Ag2Au6Ge in Cmmm, neutral antisite Ag on the Au sublattice (next to 2 Ag, 7 Au and 2 Ge), 27-atom cell
functional: r2SCAN+SOC
remark: doubtful: the cells may differ in a second way, such as a distortion that only some of them made, so their differences needn't come from the stated change
DOS within ~0.4 eV of EF: 0.305 states/eV per atom

SrZn2F6 in P-31m, neutral F vacancy, 27-atom cell, from the pure elements
functional: HSE06
remark: doubtful: it includes the strain energy of another functional's geometry
E_form: 5.8 eV